Simulation summary

[GGA-PBE] Li3Ga (space group No. 225): density = 2.35 g/cm³, cohesive energy = 2.08 eV/atom, states at Fermi level = 0.39 per eV per atom
[GGA-PBE] Mn2Co4SnSi (space group P4/mmm): largest atomic moment = 3.26 μB, magnetisation = 1.19 T, size of the spin polarisation at Fermi level = 100 %, lead of parallel spins over the best other order = 120 meV per magnetic atom
[r²SCAN+U] hexagonal K2MnF6: density = 3.18 g/cm³, energy above competing phases = -62 meV/atom; vs experimental value: density = 2.93 g/cm³ (hexagonal, pycnometry)
[r²SCAN+rVV10] ScCrN2 (space group No. 69): calculated band gap = 1.33 eV